DFT results

gaseous Cr(OH)2, name: dihydroxochromium / ωB97M-V//ωB97X-D3(BJ) (remark: not checked against measurements) / VIE: 8.56 eV / IE_ad: 8.10 eV / adiabatic electron affinity (EA_a): 0.83 eV / vertical detachment energy of the anion: 1.23 eV
0.25 ML O(hcp)/Ru(0001)-(2×2), Cl atom (in Cl3Hf; bonded to Hf) of the adsorbed product of the step HfCl4 → HfCl3* + Cl*, coverage 0.99 per nm² / PBEsol ΔSCF on r²SCAN+rVV10 geometries (remark: its lab check passed, but had no case like this; the product may have lower forms) / Cl 2p3/2 BE (vs. E$_{F}$, one-point calibration to experiment): 198.18 eV
product complex (PC) for the ligand exchange Al(CH$_{3}$)$_{3}$(g) + AlH$_{3}$(g) → AlH(CH$_{3}$)$_{2}$(g) + AlH$_{2}$(CH$_{3}$)(g), singlet / PBE0-D3(BJ)//ωB97X-D3(BJ) (remark: not checked against measurements) / enthalpy relative to the separated reactants at 298 K: -154.4 kJ/mol
a-In–Ga–Zn–O with cation ratio In:Ga:Zn = 1:3:6, Zn atom (bonded to 4 O at 1.92 to 2.03 Å), defect-free, quenched sample 4 / LAK on r²SCAN geometries (remark: such values missed their lab check; a learned potential made the glass) / C_Q (e²qQ/h) of ⁶⁷Zn: 16.1 MHz
gas-phase dissociation Nb(NtBu)Br → Nb(NtBu) + Br / ωB97M-V//ωB97X-D3(BJ) (remark: not checked against measurements) / bond cleavage energy at 0 K: 4.09 eV
gas-phase reaction SbH2(OEt) → SbH2 + OEt / a collision-limit estimate on CCSD(T)//PBE0-D3(BJ) (remark: not checked against measurements) / upper bound on log10(k∞/s⁻¹) at 200 °C: -11.2 / upper bound on log10(k∞/s⁻¹) at 300 °C: -5.9 / upper bound on log10(k∞/s⁻¹) at 400 °C: -2.2
α-quartz SiO$_{2}$ (P3$_{2}$21), Fe-on-Si substitution, charge 0, spin 2, about C2 symmetry / DD-PBE0 on HSE06 geometries / total spin population on the Fe atoms: 3.70 electrons / total spin population on the O atoms: 0.26 electrons / total spin population on the Si atoms: 0.04 electrons
hydrogen-covered silicon (111) surface, reaction H* + H* → H2(g) (recombinative desorption) at two neighbouring top atoms (Ge-H and Ge-H), 1.15 nm² cell / transition-state theory on r²SCAN+rVV10 (remark: this method missed its lab check on barriers) / log k (base 10, s⁻¹), 400 °C: 0.3 / log k (base 10, s⁻¹), 600 °C: 3.5 / log k (base 10, s⁻¹), 800 °C: 5.4 / log k (base 10, s⁻¹), 1000 °C: 6.8